Relaxed structures from a DFT study of H on N's site at the threading edge (a-type) dislocation in AlN (P63mc)

They can include metastable forms and reference structures, such as a clean host or a free molecule. Learned potentials proposed many of the starting structures, and made any amorphous part.

The defect in the perfect supercell (Al336HN335, charge -2), relaxed in r2SCAN:
672
Lattice="17.088 -18.8346 0 20.1949 18.8346 0 0 0 9.9566" pbc="T T T"
Al 2.936 1.87 0.078
N 1.549 -0.929 1.848
N 35.72 -0.905 1.847
N 17.036 -17.018 1.905
N 15.52 -14.332 1.878
N 18.652 -14.337 1.887
N 21.779 -14.313 1.899
N 10.872 -11.659 1.885
N 13.976 -11.652 1.885
N 17.087 -11.652 1.887
N 20.2 -11.649 1.892
N 23.315 -11.642 1.894
N 9.319 -8.969 1.886
N 12.425 -8.966 1.887
N 15.533 -8.965 1.889
N 18.641 -8.964 1.891
N 21.751 -8.962 1.893
N 24.861 -8.961 1.892
N 7.766 -6.279 1.883
N 10.872 -6.277 1.887
N 13.979 -6.277 1.889
N 17.087 -6.276 1.891
N 20.194 -6.275 1.892
N 23.303 -6.275 1.892
N 26.411 -6.275 1.89
N 29.516 -6.279 1.886
N 6.212 -3.59 1.875
N 9.319 -3.588 1.885
N 12.426 -3.588 1.889
N 15.533 -3.587 1.891
N 18.64 -3.587 1.892
N 21.748 -3.587 1.892
N 24.855 -3.587 1.89
N 27.962 -3.588 1.887
N 31.068 -3.59 1.88
N 4.665 -0.891 1.863
N 7.768 -0.897 1.884
N 10.873 -0.898 1.889
N 13.979 -0.898 1.891
N 17.087 -0.898 1.892
N 20.194 -0.898 1.891
N 23.301 -0.898 1.89
N 26.408 -0.898 1.888
N 29.514 -0.898 1.882
N 32.619 -0.9 1.873
N 6.239 1.8 1.877
N 9.327 1.794 1.888
N 12.428 1.792 1.89
N 15.534 1.791 1.891
N 18.641 1.791 1.891
N 21.748 1.791 1.89
N 24.855 1.792 1.888
N 27.961 1.792 1.885
N 31.065 1.793 1.879
N 34.16 1.796 1.862
N 7.777 4.49 1.894
N 10.878 4.485 1.892
N 13.982 4.482 1.891
N 17.088 4.48 1.89
N 20.195 4.48 1.889
N 23.302 4.481 1.888
N 26.409 4.482 1.887
N 29.514 4.483 1.884
N 32.619 4.486 1.881
N 9.326 7.179 1.892
N 12.43 7.174 1.891
N 15.534 7.17 1.889
N 18.641 7.169 1.887
N 21.748 7.169 1.886
N 24.856 7.171 1.886
N 27.962 7.173 1.885
N 10.877 9.867 1.89
N 13.981 9.863 1.887
N 17.086 9.857 1.885
N 20.194 9.857 1.882
N 23.302 9.859 1.882
N 26.409 9.862 1.884
N 18.637 12.542 1.877
N 21.748 12.545 1.874
N 24.856 12.55 1.877
N 15.533 12.551 1.881
N 17.085 15.239 1.871
N 20.188 15.221 1.863
N 23.303 15.233 1.859
N 3.213 1.857 1.988
Al 1.573 0.931 2.299
Al 17.086 -15.249 2.447
Al 3.095 -1.787 2.427
Al 35.729 0.896 2.435
Al 20.198 17.042 2.421
Al 13.992 -15.255 2.464
Al 20.217 -15.215 2.499
Al 12.433 -12.561 2.472
Al 15.535 -12.559 2.473
Al 18.642 -12.563 2.474
Al 21.755 -12.543 2.486
Al 10.875 -9.868 2.475
Al 13.98 -9.868 2.477
Al 17.088 -9.872 2.478
Al 20.194 -9.868 2.481
Al 23.305 -9.86 2.483
Al 26.409 -9.865 2.481
Al 9.317 -7.174 2.474
Al 12.424 -7.176 2.477
Al 15.532 -7.178 2.479
Al 18.64 -7.178 2.481
Al 21.748 -7.176 2.482
Al 24.857 -7.173 2.481
Al 27.964 -7.174 2.478
Al 4.652 -4.48 2.461
Al 7.758 -4.481 2.47
Al 10.867 -4.484 2.476
Al 13.976 -4.486 2.479
Al 17.085 -4.487 2.481
Al 20.194 -4.486 2.481
Al 23.303 -4.484 2.481
Al 26.412 -4.483 2.478
Al 29.52 -4.483 2.474
Al 6.198 -1.789 2.462
Al 9.31 -1.792 2.475
Al 12.421 -1.795 2.479
Al 15.53 -1.796 2.48
Al 18.639 -1.796 2.481
Al 21.749 -1.795 2.48
Al 24.858 -1.794 2.478
Al 27.968 -1.793 2.475
Al 31.077 -1.792 2.468
Al 34.187 -1.792 2.453
Al 4.688 0.902 2.487
Al 7.764 0.9 2.473
Al 10.868 0.896 2.478
Al 13.976 0.895 2.48
Al 17.085 0.895 2.481
Al 20.195 0.895 2.48
Al 23.304 0.896 2.479
Al 26.413 0.896 2.476
Al 29.523 0.897 2.471
Al 32.633 0.898 2.46
Al 6.21 3.586 2.481
Al 9.317 3.586 2.481
Al 12.424 3.585 2.48
Al 15.532 3.585 2.48
Al 18.641 3.585 2.479
Al 21.75 3.586 2.478
Al 24.858 3.586 2.477
Al 27.968 3.586 2.474
Al 31.077 3.584 2.47
Al 7.767 6.278 2.482
Al 10.873 6.277 2.481
Al 13.98 6.276 2.479
Al 17.087 6.276 2.478
Al 20.195 6.277 2.477
Al 23.303 6.277 2.476
Al 26.411 6.277 2.475
Al 29.52 6.276 2.474
Al 12.428 8.968 2.479
Al 15.534 8.966 2.476
Al 18.642 8.967 2.474
Al 21.749 8.968 2.472
Al 24.856 8.969 2.473
Al 27.962 8.968 2.474
Al 13.983 11.659 2.474
Al 17.089 11.657 2.471
Al 20.195 11.66 2.467
Al 23.3 11.661 2.467
Al 26.405 11.661 2.47
Al 18.643 14.348 2.461
Al 15.54 14.352 2.466
Al 21.747 14.355 2.455
N 17.09 -15.225 4.344
N 3.127 -1.809 4.322
N 1.556 0.892 4.272
N 35.703 0.876 4.331
N 20.174 17.023 4.317
N 13.981 -15.251 4.365
N 20.2 -15.22 4.386
N 12.427 -12.557 4.373
N 15.532 -12.55 4.373
N 18.643 -12.546 4.376
N 21.755 -12.545 4.385
N 10.873 -9.866 4.375
N 13.979 -9.863 4.377
N 17.087 -9.861 4.378
N 20.196 -9.86 4.381
N 23.305 -9.858 4.383
N 26.411 -9.864 4.381
N 9.319 -7.177 4.374
N 12.425 -7.174 4.377
N 15.533 -7.173 4.379
N 18.641 -7.172 4.381
N 21.749 -7.171 4.382
N 24.857 -7.171 4.381
N 27.963 -7.175 4.378
N 4.661 -4.492 4.361
N 7.767 -4.488 4.37
N 10.872 -4.485 4.376
N 13.979 -4.484 4.379
N 17.086 -4.483 4.381
N 20.194 -4.483 4.381
N 23.302 -4.483 4.38
N 26.409 -4.483 4.378
N 29.515 -4.486 4.374
N 6.219 -1.801 4.364
N 9.321 -1.795 4.375
N 12.426 -1.794 4.379
N 15.533 -1.794 4.38
N 18.64 -1.794 4.381
N 21.748 -1.794 4.38
N 24.855 -1.793 4.379
N 27.961 -1.794 4.375
N 31.066 -1.797 4.368
N 34.167 -1.805 4.354
N 4.691 0.879 4.375
N 7.772 0.897 4.377
N 10.875 0.896 4.379
N 13.98 0.896 4.38
N 17.087 0.895 4.381
N 20.194 0.895 4.38
N 23.302 0.896 4.379
N 26.408 0.896 4.376
N 29.514 0.896 4.372
N 32.617 0.894 4.362
N 6.218 3.586 4.382
N 9.324 3.587 4.381
N 12.428 3.586 4.38
N 15.534 3.585 4.38
N 18.641 3.584 4.379
N 21.748 3.585 4.378
N 24.855 3.585 4.377
N 27.962 3.586 4.375
N 31.068 3.586 4.371
N 7.771 6.281 4.382
N 10.876 6.278 4.381
N 13.981 6.275 4.379
N 17.088 6.274 4.378
N 20.195 6.274 4.377
N 23.302 6.274 4.376
N 26.409 6.275 4.375
N 29.515 6.277 4.374
N 12.428 8.967 4.379
N 15.533 8.963 4.376
N 18.641 8.962 4.374
N 21.748 8.963 4.372
N 24.855 8.964 4.373
N 27.962 8.966 4.374
N 13.98 11.655 4.374
N 17.085 11.651 4.37
N 20.194 11.651 4.366
N 23.302 11.652 4.367
N 26.409 11.655 4.371
N 15.531 14.343 4.367
N 18.636 14.338 4.36
N 21.748 14.342 4.355
Al 17.092 -17.053 4.865
Al 1.551 -0.892 4.858
Al 35.736 -0.898 4.934
Al 3.093 1.779 4.9
Al 20.195 15.258 4.942
Al 23.297 15.258 4.943
Al 15.548 -14.362 4.959
Al 18.637 -14.358 4.968
Al 21.742 -14.353 4.981
Al 10.879 -11.664 4.963
Al 13.986 -11.666 4.965
Al 17.09 -11.668 4.967
Al 20.192 -11.666 4.972
Al 23.3 -11.66 4.974
Al 9.321 -8.97 4.964
Al 12.428 -8.972 4.966
Al 15.535 -8.974 4.968
Al 18.64 -8.974 4.97
Al 21.747 -8.972 4.972
Al 24.856 -8.969 4.971
Al 7.763 -6.277 4.961
Al 10.871 -6.279 4.965
Al 13.979 -6.281 4.968
Al 17.086 -6.282 4.97
Al 20.194 -6.281 4.971
Al 23.302 -6.279 4.97
Al 26.411 -6.278 4.968
Al 29.518 -6.278 4.965
Al 6.206 -3.585 4.955
Al 9.313 -3.586 4.963
Al 12.422 -3.589 4.967
Al 15.531 -3.59 4.969
Al 18.64 -3.59 4.97
Al 21.748 -3.589 4.97
Al 24.857 -3.588 4.968
Al 27.966 -3.587 4.965
Al 31.075 -3.586 4.959
Al 4.652 -0.901 4.952
Al 7.756 -0.896 4.961
Al 10.866 -0.898 4.967
Al 13.976 -0.899 4.969
Al 17.085 -0.899 4.97
Al 20.194 -0.899 4.97
Al 23.303 -0.898 4.968
Al 26.413 -0.897 4.966
Al 29.523 -0.897 4.961
Al 32.632 -0.897 4.951
Al 6.203 1.789 4.979
Al 9.312 1.792 4.97
Al 12.422 1.791 4.97
Al 15.531 1.791 4.97
Al 18.64 1.791 4.969
Al 21.749 1.792 4.968
Al 24.859 1.792 4.967
Al 27.969 1.792 4.964
Al 31.08 1.791 4.959
Al 34.192 1.783 4.955
Al 7.759 4.481 4.971
Al 10.869 4.482 4.97
Al 13.978 4.482 4.969
Al 17.087 4.482 4.968
Al 20.195 4.482 4.967
Al 23.304 4.483 4.966
Al 26.413 4.483 4.965
Al 29.523 4.481 4.963
Al 32.634 4.477 4.959
Al 9.318 7.173 4.971
Al 12.426 7.173 4.969
Al 15.533 7.173 4.967
Al 18.641 7.173 4.965
Al 21.749 7.174 4.964
Al 24.857 7.174 4.964
Al 27.966 7.173 4.964
Al 10.874 9.865 4.969
Al 13.981 9.865 4.966
Al 17.088 9.864 4.963
Al 20.195 9.866 4.96
Al 23.302 9.867 4.96
Al 26.409 9.866 4.962
Al 15.537 12.557 4.96
Al 18.643 12.557 4.956
Al 21.747 12.561 4.952
Al 24.852 12.56 4.956
Al 17.093 15.248 4.951
N 17.043 -17.04 6.734
N 1.551 -0.957 6.724
N 4.657 -0.905 6.85
N 35.726 -0.908 6.832
N 3.103 1.767 6.787
N 20.189 15.233 6.838
N 23.302 15.235 6.842
N 15.538 -14.352 6.853
N 18.64 -14.355 6.861
N 21.746 -14.352 6.87
N 10.874 -11.66 6.863
N 13.981 -11.659 6.864
N 17.09 -11.659 6.866
N 20.195 -11.658 6.871
N 23.305 -11.656 6.871
N 9.32 -8.97 6.864
N 12.427 -8.968 6.866
N 15.534 -8.968 6.867
N 18.641 -8.967 6.869
N 21.749 -8.966 6.871
N 24.858 -8.965 6.87
N 7.766 -6.28 6.862
N 10.873 -6.278 6.865
N 13.98 -6.278 6.868
N 17.087 -6.277 6.87
N 20.194 -6.277 6.87
N 23.302 -6.276 6.87
N 26.41 -6.277 6.868
N 29.516 -6.28 6.865
N 6.213 -3.59 6.856
N 9.318 -3.588 6.864
N 12.425 -3.588 6.867
N 15.533 -3.588 6.869
N 18.64 -3.588 6.87
N 21.748 -3.587 6.87
N 24.855 -3.587 6.868
N 27.962 -3.588 6.865
N 31.068 -3.59 6.859
N 7.763 -0.898 6.861
N 10.871 -0.898 6.867
N 13.979 -0.898 6.869
N 17.086 -0.898 6.87
N 20.194 -0.898 6.87
N 23.301 -0.898 6.869
N 26.409 -0.898 6.866
N 29.515 -0.899 6.861
N 32.621 -0.901 6.85
N 6.205 1.792 6.877
N 9.316 1.792 6.87
N 12.425 1.792 6.87
N 15.533 1.791 6.87
N 18.64 1.791 6.869
N 21.748 1.791 6.868
N 24.855 1.791 6.867
N 27.963 1.792 6.864
N 31.07 1.791 6.859
N 34.176 1.787 6.854
N 7.768 4.486 6.87
N 10.874 4.483 6.87
N 13.98 4.481 6.869
N 17.087 4.48 6.868
N 20.195 4.48 6.867
N 23.302 4.481 6.866
N 26.409 4.482 6.865
N 29.516 4.483 6.862
N 32.623 4.483 6.858
N 9.323 7.176 6.87
N 12.428 7.173 6.869
N 15.534 7.17 6.867
N 18.641 7.169 6.865
N 21.748 7.169 6.864
N 24.856 7.171 6.864
N 27.963 7.173 6.864
N 10.875 9.866 6.869
N 13.981 9.862 6.866
N 17.086 9.858 6.862
N 20.194 9.857 6.86
N 23.302 9.859 6.86
N 26.409 9.862 6.862
N 18.638 12.545 6.854
N 21.747 12.546 6.851
N 15.533 12.551 6.86
N 24.855 12.55 6.856
N 17.084 15.239 6.85
Al 13.999 -15.256 7.443
Al 4.65 -4.479 7.442
Al 3.078 -1.78 7.42
Al 6.193 -1.788 7.448
Al 31.079 -1.792 7.447
Al 34.19 -1.79 7.437
Al 1.489 0.855 7.436
Al 4.605 0.9 7.445
Al 32.641 0.896 7.446
Al 35.77 0.895 7.438
Al 31.08 3.584 7.449
Al 17.089 11.658 7.448
Al 20.195 11.66 7.445
Al 23.3 11.662 7.445
Al 26.405 11.661 7.449
Al 15.54 14.352 7.447
Al 18.646 14.352 7.439
Al 21.744 14.356 7.432
Al 20.213 17.056 7.431
Al 17.106 -15.3 7.457
Al 20.17 -15.301 7.471
Al 12.435 -12.564 7.451
Al 15.542 -12.575 7.453
Al 18.641 -12.581 7.464
Al 21.742 -12.57 7.462
Al 10.875 -9.869 7.454
Al 13.983 -9.873 7.455
Al 17.089 -9.877 7.458
Al 20.193 -9.875 7.461
Al 23.301 -9.869 7.46
Al 26.408 -9.867 7.459
Al 9.317 -7.175 7.453
Al 12.425 -7.177 7.455
Al 15.533 -7.18 7.458
Al 18.64 -7.181 7.459
Al 21.747 -7.178 7.46
Al 24.856 -7.175 7.459
Al 27.964 -7.175 7.457
Al 7.757 -4.481 7.45
Al 10.867 -4.484 7.455
Al 13.976 -4.486 7.458
Al 17.085 -4.488 7.459
Al 20.194 -4.487 7.46
Al 23.302 -4.485 7.459
Al 26.412 -4.484 7.456
Al 29.521 -4.483 7.452
Al 9.307 -1.791 7.454
Al 12.419 -1.794 7.457
Al 15.53 -1.796 7.459
Al 18.639 -1.796 7.459
Al 21.749 -1.795 7.459
Al 24.858 -1.794 7.457
Al 27.968 -1.793 7.453
Al 7.745 0.897 7.458
Al 10.862 0.896 7.458
Al 13.974 0.895 7.459
Al 17.085 0.895 7.459
Al 20.194 0.895 7.458
Al 23.304 0.896 7.457
Al 26.414 0.896 7.455
Al 29.526 0.896 7.451
Al 6.197 3.585 7.462
Al 9.311 3.585 7.459
Al 12.422 3.585 7.459
Al 15.531 3.585 7.458
Al 18.641 3.585 7.458
Al 21.75 3.586 7.457
Al 24.859 3.586 7.455
Al 27.969 3.586 7.453
Al 7.762 6.275 7.461
Al 10.871 6.276 7.459
Al 13.979 6.276 7.458
Al 17.087 6.276 7.456
Al 20.195 6.277 7.455
Al 23.304 6.277 7.454
Al 26.412 6.277 7.453
Al 29.521 6.275 7.452
Al 12.427 8.967 7.457
Al 15.534 8.967 7.454
Al 18.642 8.967 7.452
Al 21.749 8.968 7.451
Al 24.856 8.969 7.451
Al 27.963 8.968 7.452
Al 13.983 11.659 7.453
H 18.667 -16.762 8.671
N 13.974 -15.243 9.341
N 17.058 -15.214 9.345
N 4.655 -4.488 9.34
N 7.76 -4.481 9.35
N 3.09 -1.799 9.318
N 6.195 -1.781 9.347
N 31.07 -1.794 9.347
N 34.175 -1.795 9.334
N 32.638 0.898 9.343
N 35.793 0.911 9.333
N 31.067 3.587 9.348
N 17.083 11.647 9.348
N 20.193 11.647 9.345
N 23.302 11.65 9.345
N 26.407 11.657 9.349
N 15.533 14.346 9.346
N 18.63 14.324 9.337
N 21.746 14.329 9.331
N 20.167 16.978 9.324
N 20.264 -15.165 9.358
N 12.424 -12.555 9.351
N 18.644 -12.552 9.36
N 15.526 -12.545 9.351
N 21.769 -12.521 9.359
N 10.871 -9.865 9.354
N 13.977 -9.86 9.354
N 17.087 -9.862 9.357
N 20.196 -9.859 9.36
N 23.31 -9.85 9.359
N 26.412 -9.862 9.359
N 9.317 -7.174 9.353
N 12.424 -7.173 9.355
N 15.532 -7.173 9.358
N 18.64 -7.172 9.359
N 21.749 -7.17 9.36
N 24.858 -7.168 9.358
N 27.963 -7.174 9.357
N 10.869 -4.482 9.355
N 13.978 -4.483 9.357
N 17.086 -4.483 9.359
N 20.194 -4.483 9.36
N 23.302 -4.482 9.359
N 26.41 -4.482 9.356
N 29.516 -4.485 9.352
N 9.311 -1.79 9.354
N 12.423 -1.793 9.357
N 15.532 -1.794 9.359
N 18.64 -1.794 9.359
N 21.748 -1.793 9.359
N 24.856 -1.793 9.357
N 27.963 -1.793 9.353
N 4.564 0.932 9.351
N 7.742 0.901 9.355
N 10.865 0.897 9.357
N 13.977 0.896 9.359
N 17.086 0.895 9.359
N 20.194 0.895 9.358
N 23.302 0.896 9.357
N 26.41 0.896 9.355
N 29.52 0.897 9.35
N 6.228 3.599 9.36
N 9.325 3.588 9.358
N 12.428 3.585 9.358
N 15.534 3.584 9.358
N 18.641 3.584 9.358
N 21.748 3.584 9.357
N 24.856 3.585 9.355
N 27.962 3.586 9.353
N 7.775 6.284 9.361
N 10.877 6.278 9.359
N 13.981 6.274 9.357
N 17.087 6.273 9.356
N 20.195 6.273 9.355
N 23.302 6.274 9.354
N 26.409 6.275 9.353
N 29.514 6.277 9.352
N 12.428 8.967 9.357
N 15.533 8.962 9.354
N 18.64 8.961 9.352
N 21.749 8.961 9.351
N 24.856 8.963 9.351
N 27.961 8.967 9.352
N 13.98 11.656 9.353
Al 1.506 -0.768 9.833
Al 17.389 -17.085 9.902
Al 15.538 -14.359 9.935
Al 18.646 -14.394 9.936
Al 10.878 -11.663 9.942
Al 13.984 -11.662 9.941
Al 17.091 -11.674 9.941
Al 20.194 -11.668 9.946
Al 9.32 -8.968 9.942
Al 12.427 -8.97 9.944
Al 15.535 -8.975 9.945
Al 18.64 -8.975 9.947
Al 21.747 -8.971 9.948
Al 24.858 -8.964 9.949
Al 7.76 -6.273 9.939
Al 10.869 -6.277 9.943
Al 13.978 -6.28 9.946
Al 17.086 -6.282 9.947
Al 20.193 -6.281 9.948
Al 23.302 -6.279 9.948
Al 26.412 -6.276 9.946
Al 29.519 -6.277 9.943
Al 6.194 -3.573 9.932
Al 9.309 -3.583 9.941
Al 12.42 -3.588 9.945
Al 15.53 -3.59 9.947
Al 18.639 -3.59 9.948
Al 21.748 -3.589 9.948
Al 24.857 -3.588 9.946
Al 27.967 -3.586 9.943
Al 31.077 -3.584 9.937
Al 4.605 -0.867 9.92
Al 7.742 -0.89 9.94
Al 10.861 -0.897 9.945
Al 13.974 -0.899 9.947
Al 17.084 -0.899 9.948
Al 20.194 -0.899 9.948
Al 23.303 -0.898 9.947
Al 26.414 -0.897 9.944
Al 29.525 -0.896 9.939
Al 32.64 -0.892 9.929
Al 35.762 -0.882 9.901
Al 6.151 1.799 9.936
Al 9.297 1.792 9.944
Al 12.417 1.791 9.947
Al 15.529 1.791 9.948
Al 18.64 1.791 9.947
Al 21.749 1.792 9.947
Al 24.86 1.792 9.945
Al 27.972 1.792 9.941
Al 31.091 1.791 9.935
Al 34.238 1.792 9.92
Al 10.87 4.481 9.948
Al 13.978 4.481 9.947
Al 17.086 4.481 9.947
Al 20.195 4.482 9.946
Al 23.304 4.483 9.944
Al 26.413 4.482 9.943
Al 29.523 4.481 9.941
Al 32.632 4.477 9.937
Al 9.321 7.175 9.949
Al 12.427 7.173 9.947
Al 15.533 7.172 9.945
Al 18.641 7.172 9.944
Al 21.749 7.173 9.943
Al 24.857 7.174 9.942
Al 27.965 7.174 9.942
Al 10.876 9.866 9.947
Al 13.982 9.865 9.944
Al 17.087 9.862 9.941
Al 20.195 9.863 9.939
Al 23.302 9.865 9.938
Al 26.408 9.867 9.94
Al 18.639 12.55 9.934
Al 15.538 12.558 9.938
Al 21.748 12.555 9.931
Al 24.85 12.563 9.934
Al 20.192 15.233 9.923
Al 17.099 15.253 9.926
Al 23.283 15.265 9.917
Al 21.771 -14.321 9.955
Al 23.309 -11.648 9.95
Al 7.766 4.482 9.951
